First-principles data

Formula; Symmetry; Case; Theory; Result
rock-salt SnP; Fm-3m; neutral P vacancy, 32-atom cell; PBE; "average outward displacement of the defect's nearest neighbors 0.027 Å; largest host-atom relaxation distance 0.027 Å"
Cr₂F₃Cl₃; -; ultrathin sheet; PBE+U; largest on-site spin moment 3.015 Bohr magnetons